1. CrFe₂LuO₆ (P1, No. 1), transition: Curie: r2SCAN linear response TC^MFA (linear response) 1075 K, θCW (linear response) -887 K